DFT results

With LAK on r2SCAN geometries, we obtain for an O atom (bonded to 1 Ga and 3 Zn at 1.92 to 2.15 Å) in a-Ga-Zn-O (cation ratio Ga:Zn = 1:5) (defect-free, quenched sample 1) (remark: such values missed their lab check; a learned potential made the glass) a ¹⁷O QCC (C_Q) of -2.19 MHz.
With ωB97M-V//ωB97X-D3(BJ), we obtain for the gas-phase dissociation Si(CH2tBu)Cl3⁺ → Si(CH2tBu)Cl2⁺ + Cl (remark: not checked against measurements) an energy change on dissociation at 0 K of 1.75 eV.
With LC-ωPBE, we obtain for a Si dangling bond (backed by one Ge, one O and one Si) near the interface of HfO2/SiO2 on Si0.5Ge0.5(001) strained to Si (0.7 Å into the Si0.5Ge0.5 from interface 1, the upper (001) face of Si0.5Ge0.5 against SiO2, total charge 0, reaction: Si• + H2O → Si-OH + H) (remark: one path at one site in one model; the released atom ends up bonded, not free; the products have a lower arrangement; not checked against measurements) a reverse activation energy of 0.82 eV.
Calculations on the elementary step Si2H6(ads) + Cl(ads) → SiH3SiH2(ads) + HCl(ads) on tetragonal WSi2(112) with Si termination with rev-vdW-DF2 (remark: a lower path, on which other bonds change too, may exist) yield a breaking Si-H bond distance at the TS of 1.80 Å, a hydrogen-chlorine distance in the activated complex (bond being formed) of 1.72 Å, a magnitude of the imaginary frequency at the transition state in the rigid-slab approximation of 799 1/cm, a q_Bader(ads) at the TS of -0.39 e and a zero-point energy contribution to the forward activation barrier of -0.10 eV.
With r2SCAN+rVV10, we obtain for the band of the Al-N stretch of NH2 bonded to Al (mixed with the motion of the slab's own bonds; one mode per cell) at the reacting site after the step N-H* + Hf(NMe2)4 → N-Hf(NMe2)3* + HNMe2 on AlN(10-10) with NH2 and H coadsorbed one per site on all first-layer Al and N atoms respectively (0.9 nm² cell) (remark: the product may have lower forms) an avg. bond length (stretching bonds) of 1.828 Å.
With DFT (r2SCAN), we obtain for hafnium oxide (P21/c) (baddeleyite structure, axes a < b < c, β = 100°, in biaxial tension in (010), equal strains in the plane, free along its normal) a minimum phonon frequency over q-points commensurate with a small supercell at a biaxial strain of 4% (excluding acoustic modes at Γ, imaginary given as negative) of 2.39 THz.
With r2SCAN+rVV10, we obtain for wurtzite ZnO with 25% Ca on the cation sublattice (stress-free, one quasi-random Zn36Ca12O48 cell, single domain) a clamped-ion contribution to the piezoelectric constant e33 of -0.54 C/m², an internal-strain term of e33 of 2.37 C/m² and a clamped-ion elastic constant C33 of 251 GPa.
Calculations on the reaction Sc(Me-amd)Cp2(g) + 3 AlH3(N(CH3)3)(g) → Al3Sc(s) + 12/5 CpH(g) + 3 N(CH3)3(g) + 2 HCN(g) + 29/5 H2(g) (Me-amd: N,N'-dimethylacetamidinate) with RPBE//rev-vdW-DF2 (remark: this method missed its lab check, putting depositions too far uphill) yield a reaction energy (electronic) of 4.54 eV, a ΔG at 200 °C with each gas at 1 bar of -1.95 eV, a ΔG at 300 °C with each gas at 1 bar of -3.14 eV and a ΔG at 400 °C with each gas at 1 bar of -4.34 eV.
Calculations on skutterudite BaRu4Sb12 (r2SCAN structure) with DFT-PBEsol yield a mean Fermi velocity vF of 3.03 ×10⁵ m/s.
With BEEF-vdW on rescaled rev-vdW-DF2 geometries, we obtain for Zn in place of one Nb atom 4.6 Å below the Nb(110) surface (remark: the same calculation in rev-vdW-DF2 missed its lab check on pure metals) an E_sub (Zn replacing Nb, solid Zn and Nb as references) of 0.07 eV.
Calculations on the gas-phase reaction RuCl2 → RuCl + Cl with CCSD(T)//PBE0-D3(BJ) (remark: not checked against measurements; spin-orbit coupling is treated only roughly; the program warned about an electronic state) yield a bond strength as the dissociation enthalpy at T = 298 K of 406.6 kJ/mol.
With LDA on r2SCAN+rVV10 geometries, we obtain for Mn in place of Ti paired with a vacancy of O at the 180° domain wall on (100) in tetragonal PbTiO3 (with a and b clamped to SrTiO3, charge 0, defect at (0.5, 0.5, 0.5) and (0.5, 0, 0.5) of the non-polar parent's cell, one defect per 65 Å² of wall, wall moving held flat) (remark: not checked against measurements; may not be converged with the cell's length) an activation energy of the single wall step that crosses the defect, taken in the easier direction of 0.137 eV, an activation energy of the single wall step that crosses the defect, taken in the harder direction of 0.138 eV, an overall energy barrier for the domain wall to pass the defect, easier direction of 0.840 eV, a maximum cumulative energy rise as the domain wall passes the defect, harder direction of 0.842 eV and a domain-wall motion barrier without the defect, for the same wall area of 0.360 eV.